Calculated properties

Crystal	Space group	Case	Functional	Result
Bi2AlGaO6	R3	-	r2SCAN+rVV10	average electron effective mass 0.49 m_0
Al$_{2}$NP	P3m1	biaxially strained by +1.5% in the (0001) plane, cell otherwise fixed	PBEsol	theoretical energy band gap 0.0 eV
Pd$_{2}$Co$_{3}$	R$\bar{3}$m	biaxial ε$_{∥}$ = +1.6%, (001) plane	PBEsol	net magnetic moment μ 1.2 μ_B/atom
HfNbVTiO$_{8}$	Pmmm	-	PET-OMat-S (machine-learned potential)	V/N 12 Å3/atom